Formula; Space group; Theory; Remark; Result
monoclinic ZnHCl; P21/c; DFT-HSE06; -; "calculated E_g^dir 5.23 eV; calculated E_g^SOC 5.13 eV"
orthorhombic RbIn3Br4; Cmmm; r2SCAN+rVV10; -; calculated E_g^dir 1.64 eV
orthorhombic Dy2S2ICl; Pmm2; DFT-HSE06; 4f levels left out; "calculated E_g^dir 3.54 eV; calculated E_g^SOC 3.39 eV; calculated minimum vertical band gap in the presence of SOC 3.39 eV"
CuHgPaTe3; P21/m; DFT-HSE06; -; "calculated E_g^dir 0.93 eV; calculated E_g^SOC 0.69 eV; calculated minimum vertical band gap in the presence of SOC 0.74 eV"
Rb4AuH3; Pmmm; DFT-HSE06; -; "calculated E_g^dir 2.76 eV; calculated E_g^SOC 2.67 eV; calculated minimum vertical band gap in the presence of SOC 2.67 eV"
CeNiCl6; P-31m; DFT-HSE06; -; calculated E_g^dir 2.87 eV
monoclinic C5H8NO4Tl; P21; DFT-HSE06; -; "calculated E_g^dir 4.99 eV; calculated E_g^SOC 4.51 eV; calculated minimum vertical band gap in the presence of SOC 4.82 eV"
TlGdSiSe4; P21; DFT-HSE06; -; "calculated E_g^dir 2.83 eV; calculated E_g^SOC 2.57 eV"
monoclinic KScP2Se7; C2; r2SCAN+rVV10; -; calculated E_g^dir 1.67 eV
Rb3PmSb2Te6; C2/m; DFT-HSE06; 4f levels left out; calculated E_g^dir 2.05 eV
C16H13N3S; P-1; DFT-HSE06; -; "calculated E_g^dir 3.10 eV; calculated E_g^SOC 3.09 eV"
orthorhombic AlTaCl8; Cmcm; r2SCAN+rVV10; -; "calculated E_g^dir 3.00 eV; calculated E_g^SOC 2.92 eV"
Sr2Te3O8; C2/c; DFT-HSE06; -; "calculated E_g^dir 5.03 eV; calculated E_g^SOC 5.01 eV; calculated minimum vertical band gap in the presence of SOC 5.01 eV"
trigonal KNaPdF6; P312; DFT-HSE06; -; "calculated E_g^dir 4.67 eV; calculated E_g^SOC 4.62 eV"
Na3AgH4; Pmn21; DFT-HSE06; -; "calculated E_g^dir 3.55 eV; calculated E_g^SOC 3.54 eV"
orthorhombic K4Br2ClF; Imma; DFT-HSE06; -; "calculated E_g^dir 5.45 eV; calculated E_g^SOC 5.37 eV"
triclinic C6H10N4O4; P-1; r2SCAN+rVV10; -; calculated E_g^dir 4.09 eV
trigonal SrBiRhO6; P-31c; DFT-HSE06; -; calculated E_g^dir 1.01 eV
trigonal InGaUCl6; P-31c; DFT-HSE06; -; calculated E_g^dir 2.51 eV
monoclinic CsEuTaS4; P21/m; DFT-HSE06; -; "calculated E_g^dir 2.15 eV; calculated E_g^SOC 1.96 eV"
trigonal KAgCeF6; P-3; DFT-HSE06; -; "calculated E_g^dir 2.32 eV; calculated E_g^SOC 2.06 eV; calculated minimum vertical band gap in the presence of SOC 2.06 eV"
orthorhombic CaPdPt2O6; Cmmm; DFT-HSE06; -; "calculated E_g^dir 1.85 eV; calculated E_g^SOC 1.88 eV; calculated minimum vertical band gap in the presence of SOC 1.88 eV"
orthorhombic CeMg2TiN4; Pmn21; DFT-HSE06; -; "calculated E_g^dir 2.76 eV; calculated E_g^SOC 2.70 eV"
Cs2RbSrBr5; Immm; DFT-HSE06; -; "calculated E_g^dir 4.82 eV; calculated E_g^SOC 4.75 eV"